crystal  system  theory  result
the transition state of the gas-phase protolysis SnCl4 + CH3OH → Sn(CH3O)Cl3 + HCl  singlet path  ωB97X-D3(BJ)  H-Cl distance (forming bond) 1.44 Å; H-Cl Mayer bond order (forming bond) 0.67
transition state of the gas-phase reaction HfCpCl3 + SiH3NHSiH3 → Hf(N(SiH3)2)CpCl2 + HCl  singlet path; second reactant: a molecular model of an imide bridge; surface modeled: silicon nitride  ωB97X-D3(BJ)  H-Cl distance (forming bond) 1.37 Å; H-Cl Mayer bond order (forming bond) 0.76
WCl₅ + SiHCl₃ → W(SiCl₃)Cl₄ + HCl silylation transition state in the gas phase  doublet path  ωB97X-V  H-Cl distance (forming bond) 1.53 Å; H-Cl Mayer bond order (forming bond) 0.47
first-order saddle point on the gas-phase protolysis pathway from SiH₂Cl₂ + HCOOH to SiH₂ClOCHO + HCl  singlet path  ωB97X-D3(BJ)  H-Cl distance (forming bond) 1.96 Å; H-Cl Mayer bond order (forming bond) 0.21
transition state for SiCl₃(CH₂CH₂CH₃) + HOSiH₂OSiH₂OH → SiCl₂(CH₂CH₂CH₃)(OSiH₂OSiH₂OH) + HCl in the gas phase  singlet path; second reactant: a molecular model of a pair of neighbouring silanols; surface modeled: silica  ωB97X-D3(BJ)  H-Cl distance (forming bond) 1.91 Å; H-Cl Mayer bond order (forming bond) 0.24
pre-reactive complex for the protonolysis reaction ZnCl₂ + N₂H₄ → Zn(NH₂NH)Cl + HCl in the gas phase  singlet  ωB97X-D3(BJ)  H-Cl distance (bond that the reaction forms) 2.57 Å; H-Cl Mayer bond order (bond that the reaction forms) 0.05
NbCl₅ + SiH₄ → Nb(SiH₃)Cl₄ + HCl silylation transition state in the gas phase  singlet path  ωB97X-D3(BJ)  H-Cl distance (forming bond) 1.42 Å; H-Cl Mayer bond order (forming bond) 0.60
pre-reactive complex for the protonolysis reaction SnCl₄ + CH₃OH → Sn(CH₃O)Cl₃ + HCl in the gas phase  singlet  ωB97X-D3(BJ)  H-Cl distance (bond that the reaction forms) 2.69 Å; H-Cl Mayer bond order (bond that the reaction forms) 0.00
the transition state of the gas-phase protolysis InCl3 + HCOOH → In(HCOO)Cl2 + HCl  singlet path  ωB97X-D3(BJ)  H-Cl distance (forming bond) 1.31 Å; H-Cl Mayer bond order (forming bond) 0.89
the transition state of the gas-phase silylation ZrCl4 + SiHCl3 → Zr(SiCl3)Cl3 + HCl  singlet path  ωB97X-D3(BJ)  H-Cl distance (forming bond) 1.43 Å; H-Cl Mayer bond order (forming bond) 0.59
product complex of the gas-phase reaction SiCl3(CH2CH2CH3) + Si(OH)(NH2)3 → Si(NH2)3(OSiCl2(CH2CH2CH3)) + HCl  singlet; second reactant: a molecular model of a silanol on nitride; surface modeled: silicon nitride  ωB97X-D3(BJ)  H-Cl distance (bond that the reaction forms) 1.37 Å; H-Cl Mayer bond order (bond that the reaction forms) 0.81
pre-reactive complex for the protonolysis reaction RhCl₃ + N₂H₄ → Rh(NH₂NH)Cl₂ + HCl in the gas phase  singlet  ωB97X-D3(BJ)  H-Cl distance (bond that the reaction forms) 2.64 Å; H-Cl Mayer bond order (bond that the reaction forms) 0.04
gas-phase protolysis transition state [WCl₆···CH₃CH(CH₃)OH]‡ leading to W(CH₃CH(CH₃)O)Cl₅ + HCl  singlet path  ωB97X-V  H-Cl distance (forming bond) 1.54 Å; H-Cl Mayer bond order (forming bond) 0.53
transition state of the gas-phase reaction HfCp2Cl2 + SiH3NHSiH3 → Hf(N(SiH3)2)Cp2Cl + HCl  singlet path; second reactant: a molecular model of an imide bridge; surface modeled: silicon nitride  ωB97X-D3(BJ)  H-Cl distance (forming bond) 1.49 Å; H-Cl Mayer bond order (forming bond) 0.62
gas-phase reaction NiCl₂ + N₂H₄ → Ni(NH₂NH)Cl + HCl  -  ωB97X-D3(BJ)  H-Cl distance (new bond in the second product) 1.28 Å; H-Cl Mayer bond order (new bond in the second product) 0.99
the reactant complex of the gas-phase protolysis WOCl4 + H2O2 → WO(OOH)Cl3 + HCl  singlet  ωB97X-D3(BJ)  H-Cl distance (bond that the reaction forms) 2.32 Å; H-Cl Mayer bond order (bond that the reaction forms) 0.06